{"compound": "Si(100)-(2×1) with coadsorbed OH and H (one pair per dimer, all OH along one edge of the dimer row)", "system": "band of the Si-O stretch of O bonded to Mo and Si (mixed with the Mo-O stretch of O bonded to Mo and Si; bend of OH bonded to Si; one mode per cell) at the reacting site after the step O-H* + MoO2Cl2 → O-MoO2Cl* + HCl, cell area 1.2 nm²", "method": "DFT (PBEsol)", "remark": "the product may have lower forms", "vibrational frequency in the harmonic approximation [1/cm]": 833}
{"compound": "AlN(10-10) passivated with one NH2 group on every outermost Al and one H atom on every outermost N", "system": "band of the symmetric N-H stretch of NH2 bonded to Al (one mode per cell) at the reacting site after the step N-H* + Hf(NEtMe)4 → N-Hf(NEtMe)3* + HNEtMe, cell area 0.9 nm²", "method": "r2SCAN+rVV10", "remark": "noisy force constants; the product may have lower forms", "vibrational frequency in the harmonic approximation [1/cm]": 3496, "band position with Morse anharmonic correction [1/cm]": 3338, "harmonic band position after H → D exchange [1/cm]": 2531}
{"compound": "zinc-blende CdTe", "space_group": "F-43m, cubic", "system": "arsenic–hydrogen complex (As_Te–H_i), charge 0, C3v symmetry, local vibrational mode: the highest of 3, mainly a stretch of As-H", "method": "RPBE at r2SCAN's lattice", "vibrational wavenumber in the harmonic approximation using a cell with 64 sites and a single k point [1/cm]": 2022}
{"compound": "gaseous Nb(SH)⁻", "system": "quartet, anion of: (sulfanyl)niobium", "method": "ωB97X-D3(BJ)", "remark": "a ground state's spin is unsure", "harm. freq. (mode 1/3, ascending) [1/cm]": 322, "harm. freq. (mode 2/3, ascending) [1/cm]": 498, "harm. freq. (mode 3/3, ascending) [1/cm]": 2662}
{"compound": "SiO2(101) (α-cristobalite, 4.9 single silanols/nm²)", "system": "band of the Si-O stretch of OH bonded to Si (mixed with the motion of the slab's own bonds; the higher in wavenumber of 2 such; one mode per cell) at the reacting site after the step O-H* + HfCp(NMe2)3 → O-Hf(C5H5)(NMe2)2* + HNMe2, cell area 1.6 nm²", "method": "r2SCAN+rVV10", "remark": "such values missed their lab check in r2SCAN+rVV10; the product may have lower forms", "vibrational frequency in the harmonic approximation [1/cm]": 976, "harmonic band position after H → D exchange [1/cm]": 966}
{"compound": "(0001) surface of β-Si3N4 bearing 6.0 NH2 and 6.0 NH per square nanometer", "system": "band of the twist of CH2 bonded to two C (one mode per cell) at the reacting site after the step N-H* + Si(nPr)Cl3 → N-Si(nPr)Cl2* + HCl, cell area 1.5 nm²", "method": "DFT (PBEsol)", "remark": "such values missed their lab check in r2SCAN+rVV10; the product may have lower forms", "vibrational frequency in the harmonic approximation [1/cm]": 1275}
{"compound": "monoclinic HfO2", "space_group": "P2_1/c, monoclinic", "system": "barium–silicon complex (BaHf–SiHf), charge -2, C1 symmetry, local vibrational mode: the 2nd highest of 2, mainly a stretch of O-Si", "method": "PBEsol at r2SCAN's lattice", "remark": "its lab check passed, but had no case like this", "vibrational frequency in the harmonic approximation [1/cm]": 846}
{"compound": "bare (0001) surface of α-Al2O3", "system": "band of the antisymmetric deformation of CH3 bonded to Si (mixed with the antisymmetric deformation of CH3 bonded to N; 6 modes per cell) at the reacting site after the step SiMe3(NMe2) → SiMe3* + NMe2*, cell area 1.4 nm²", "method": "rev-vdW-DF2", "remark": "such values missed their lab check in r2SCAN+rVV10; the product may have lower forms", "intensity-weighted average harmonic wavenumber [1/cm]": 1407}
{"compound": "gaseous CrH2⁺", "system": "sextet, rearranged, cation of: chromium dihydride", "method": "ωB97X-D3(BJ)", "harm. freq. (mode 1/3, ascending) [1/cm]": 580, "harm. freq. (mode 2/3, ascending) [1/cm]": 861, "harm. freq. (mode 3/3, ascending) [1/cm]": 4103}
{"compound": "zinc-blende SiGe", "space_group": "F-43m, cubic", "system": "boron at an interstitial site (B_i), an ordered alloy, charge -1, Cs symmetry, local vibrational mode: the highest of 5 found about its light atoms", "method": "RPBE at r2SCAN's lattice", "remark": "the defect has a further local mode, which wasn't calculated; may depend on the cell's size and k-points", "vibrational frequency in the harmonic approximation [1/cm]": 657}
{"compound": "clean GaN(0001)-2×2 with Ga adatoms", "system": "gain peak (mostly the Ga-H stretch of GaH bonded to three N) in the infrared difference spectrum (after less before, reacting groups only, field normal to the surface, 20 cm-1 line width) of the step H2(g) → H* + H* (at an adatom and the nearest rest atom (bare Ga and bare Ga)), cell area 1.0 nm²", "method": "r2SCAN+rVV10", "remark": "the product may have lower forms", "vibrational frequency in the harmonic approximation [1/cm]": 1970}
{"compound": "gaseous CrO2", "system": "name: chromium dioxide", "method": "ωB97X-D3(BJ)", "harm. freq. (mode 1/3, ascending) [1/cm]": 260, "harm. freq. (mode 2/3, ascending) [1/cm]": 1056, "harm. freq. (mode 3/3, ascending) [1/cm]": 1077}
{"compound": "gaseous GeOF", "system": "name: fluorooxogermanium", "method": "ωB97X-D3(BJ)", "harm. freq. (mode 1/3, ascending) [1/cm]": 169, "harm. freq. (mode 2/3, ascending) [1/cm]": 673, "harm. freq. (mode 3/3, ascending) [1/cm]": 748}
{"compound": "c-In2O3", "system": "vacancy–hydrogen complex (V_O–H_i), charge +1, C1 symmetry, local vibrational mode: the highest of 3", "method": "RPBE at r2SCAN's lattice", "remark": "the H fills the vacancy", "vibrational frequency in the harmonic approximation [1/cm]": 1069}
{"compound": "monoclinic Ga2O3", "system": "indium–hydrogen complex (In_Ga–H_i), charge +1, at a 6-fold site of Ga, C1 symmetry, local vibrational mode: the highest of 3, mainly a stretch of O-H", "method": "HSE06 at r2SCAN's lattice", "remark": "rough, as the stretch pulls hard on its neighbours", "vibrational wavenumber in the harmonic approximation using a cell with 80 sites and a single k point [1/cm]": 3272}
{"compound": "OH-terminated amorphous Ta2O5 (4.7 OH nm⁻²)", "system": "band of the bend of OH bonded to two Ta (the higher in wavenumber of 2 such; one mode per cell), cell area 1.3 nm²", "method": "DFT (PBEsol)", "remark": "such values missed their lab check in r2SCAN+rVV10; one small patch, and a learned potential made the glass", "vibrational frequency in the harmonic approximation [1/cm]": 910}
{"compound": "gaseous TeOBr", "system": "name: bromooxotellurium", "method": "ωB97X-D3(BJ)", "harm. freq. (mode 1/3, ascending) [1/cm]": 180, "harm. freq. (mode 2/3, ascending) [1/cm]": 276, "harm. freq. (mode 3/3, ascending) [1/cm]": 873}
{"compound": "gaseous OsS2", "system": "name: osmium disulfide", "method": "ωB97X-D3(BJ)", "harm. freq. (mode 1/3, ascending) [1/cm]": 144, "harm. freq. (mode 2/3, ascending) [1/cm]": 581, "harm. freq. (mode 3/3, ascending) [1/cm]": 600}
{"compound": "gaseous SiHCl⁻", "system": "doublet, anion of: chlorosilylene", "method": "ωB97X-D3(BJ)", "harm. freq. (mode 1/3, ascending) [1/cm]": 375, "harm. freq. (mode 2/3, ascending) [1/cm]": 748, "harm. freq. (mode 3/3, ascending) [1/cm]": 1920}
{"compound": "hydroxylated monoclinic ZrO2(-111) slab carrying 4.5 bridging OH groups per square nanometer", "system": "band of the O-H stretch of OH bonded to two Zr (4 modes per cell) at the reacting site before the step O-H* + MoO2Cl2 → O-MoO2Cl* + HCl, cell area 1.3 nm²", "method": "r2SCAN+rVV10", "remark": "such values missed their lab check in r2SCAN+rVV10", "intensity-weighted average harmonic wavenumber [1/cm]": 3771, "band position with Morse anharmonic correction [1/cm]": 3583, "harmonic band position after H → D exchange [1/cm]": 2743}
{"compound": "diamond-cubic Ge", "system": "silicon–hydrogen complex (Si_Ge–H_i), at the measured lattice, charge +1, C3v symmetry, local vibrational mode: the 3rd highest of 4, a bend or wag of H across its bonds to Si and Ge, 2-fold degenerate", "method": "DFT (r2SCAN)", "vibrational frequency in the harmonic approximation [1/cm]": 362, "vibrational wavenumber in the harmonic approximation using a cell with 64 sites and a single k point [1/cm]": 369, "wavenumber ν̃ in the harmonic approximation (Si-30 replacing Si-28 on the defect's Si site) [1/cm]": 361}
{"compound": "InGaZnO4", "space_group": "P2/m, monoclinic", "system": "aluminum–oxygen complex (Al_Ga–O_i), Ga and Zn ordered in rows, charge 0, Cs symmetry, local vibrational mode: the highest of 2, mainly a stretch of O-O", "method": "DFT (r2SCAN)", "remark": "its lab check passed, but had no case like this", "vibrational frequency in the harmonic approximation [1/cm]": 989, "harmonic frequency ω with the defect oxygen atom labeled as ¹⁸O instead of ¹⁶O [1/cm]": 964, "harmonic wavenumber ν̃ with oxygen-18 substituted for one oxygen-16 atom at a distance of 1.45 Å from the defect's oxygen [1/cm]": 960}
{"compound": "gaseous AuF2", "system": "name: gold difluoride", "method": "ωB97X-D3(BJ)", "harm. freq. (mode 1/4, ascending) [1/cm]": 134, "harm. freq. (mode 2/4, ascending) [1/cm]": 137, "harm. freq. (mode 3/4, ascending) [1/cm]": 535, "harm. freq. (mode 4/4, ascending) [1/cm]": 676}
{"compound": "HfSiO4", "space_group": "I41/amd", "system": "P on Si's site next to interstitial H, charge 0, Cs symmetry, local vibrational mode: the highest of 6, mainly a stretch of P-H", "method": "HSE06 at r2SCAN's lattice", "remark": "rough, as the stretch pulls hard on its neighbours", "vibrational frequency in the harmonic approximation [1/cm]": 2654}